{"formula": "HfZrO4", "sg": "Pc", "case": "La on Hf's site next to W on Hf's site, an ordered alloy, in its lowest form at each charge", "xc": "HSE06", "remark": "the supercell may bias an open shell's anisotropy; it may have changed its form; not checked against measurements", "Fermi level above E_V at which the stable charge state changes between +1 and 0, for a hydrostatic volume change of +1.5% [eV]": 3.281, "Fermi level above E_V at which the stable charge state changes between +1 and 0, with +2% biaxial strain in the (001) plane [eV]": 3.455}